DFT results

non-crystalline SiO2 with 4.1 surface OH groups per square nanometer, MoO2Cl2 adsorbed on a full inhibitor layer of butylphosphonic acid (bound by BuPO3H2 + OH* → PC4H10O3* + H2O; 3.4 per nm²), 1.45 nm² periodic slab model by transition-state theory on rev-vdW-DF2//r2SCAN+rVV10 (remark: not checked against measurements; one patch of a glass that a learned potential made; the slab has a lower form; with estimated vibrations) → activation energy of non-dissociative desorption at 400 °C (Arrhenius) 0.58 eV, log10[k_des,mol (s⁻¹)] at 250 °C 11.7, log10[k_des,mol (s⁻¹)] at 400 °C 12.9